Q: What does r2SCAN+rVV10 give for AlCaGeH (No. 156)?
A: The formation energy is -0.56 eV per atom.